DFT results

Ca_Zn in rhombohedral InGaZnO4 (IGZO) in R3m (1 of 4 replaced) was studied in DFT (r2SCAN), where its substitution energy equals -2.69 eV. Within revTPSS, In_Pt (next to 6 Se) in monoclinic PtSeTe in C2/m (In doping level: 8.33%) is found to have an average DOS within approximately ±0.4 eV of the Fermi level of 0.304 states/eV per atom. Within HSE12, Pd_Ni (next to 4 Fe, 5 Ni and 3 Pt) in monoclinic Fe3Co2Pt3Ni4 in Pm (1 of 8 replaced) is found to have an average DOS within approximately ±0.4 eV of the Fermi level of 0.195 states/eV per atom, a spin polarisation in the vicinity of the Fermi level of -10.54 %, a M_tot per cell of 37.2 μ_B and a maximum local spin moment of 3.617 μ_B. Within OFR2, the (010) face of orthorhombic TiMoAl2 in Imm2 (12.6 Å thick) is found to have an average DOS within approximately ±0.2 eV of the Fermi level of 0.692 states/eV per atom. The (11-20) face of trigonal Zr2Pd3NiAl2 in P3m1 (4.2 Å thick) was studied in hybrid DFT (HSE06) (remark: doubtful: it includes the strain energy of another functional's geometry), where its surface energy σ equals 1.80 J m⁻². Al4GaN3As2 in P1 was studied in DFT-PBEsol (remark: doubtful), where its relative permittivity ε_r (electronic contribution, averaged over directions) equals 8.601 and its n_avg (long-wavelength limit, mean over directions) equals 2.933. Hg_Ga (5-fold site) in orthorhombic La2Rh4Ga3Al in C222 (1 of 9 replaced) was studied in WC, where its average DOS within approximately ±0.4 eV of the Fermi level equals 0.557 states/eV per atom. A neutral Cu vacancy (site 3 of 3) in TiCu7Al5 in C2 (26-atom cell) was studied in DFT (r2SCAN), where its average DOS within approximately ±0.4 eV of the Fermi level equals 0.371 states/eV per atom. The (010) surface of MgSiPAs in Cc (8.3 Å film) was studied in SCAN, where its IP equals 5.38 eV. tetragonal BaPdCu5P2 in P4/mmm was studied in hybrid DFT (HSE06), where its average DOS within approximately ±0.4 eV of the Fermi level equals 0.207 states/eV per atom. A two-dimensional structure of In3GaSe4 was studied in hybrid DFT (HSE06) (remark: doubtful), where its electron affinity (EA) equals 4.10 eV. The (110) face of tetragonal TaPd2Cu in P4/mmm (6.0 Å thick) was studied in DFT (r2SCAN), where its work function equals 4.60 eV. Within MACE-MPA-0 (machine-learned potential), P_O in cubic Li2O (lithium oxide) in Fm-3m (1 of 16 replaced) is found to have a substitution energy of 6.66 eV. Vac_Mg⁰ (site 2 of 3) in tetragonal Ba2Mg4In3Ga in P-4m2 (supercell size: 30 atoms, reference: pure elements) was studied in PET-OMAD-S (machine-learned potential), where its ΔE_f equals 1.17 eV. The (111) face of L12 MnPd3 in Pm-3m (4.4 Å thick) was studied in PBEsol+DMFT, where its calculated bandgap equals 0.00 eV. Within DFT (r2SCAN), the (111) face of cubic Ba2MgH6 in Fm-3m (4.6 Å thick) is found to have a surface energy σ of 0.31 J m⁻². Within DFT-PBEsol, monoclinic MgAgInS3 in Cm (remark: doubtful) is found to have a relative permittivity ε_r (electronic contribution, averaged over directions) of 6.472 and a n_avg (long-wavelength limit, mean over directions) of 2.544. The (110) face of tetragonal HfNb2CN2 in I4mm (11.1 Å thick) was studied in HISS (remark: doubtful), where its work function equals 2.78 eV. Within r2SCANh, triclinic BaSrCu2O8 in P1 (remark: doubtful: it includes the strain energy of another functional's geometry) is found to have an alloy formation enthalpy from the P-1 parent compounds BaCuO4 and SrCuO4 of 7.295 meV per atom. Within hybrid DFT (HSE06), the (11-20) surface of In2Se in P-3m1 (8.1 Å film) is found to have an IP of 4.01 eV. A two-dimensional structure of monoclinic PdNb2S2Se4 in C2/m (1L) was studied in r2SCAN+rVV10, where its work function equals 5.48 eV. A thin (100)-oriented layer of WAgCu (thickness ≈ 11 Å, Ru substituted for the outermost Ag) was studied in AM05, where its calculated bandgap equals 0.00 eV. cubic Al4Sb3P in P-43m was studied in SOGGA11, where its volume equals 26.9 Å^3/atom. A thin (100)-oriented layer of TiCo2Al2 (thickness ≈ 11 Å, Ge substituted for the outermost Al) was studied in DFT-PBEsol, where its work function equals 4.38 eV.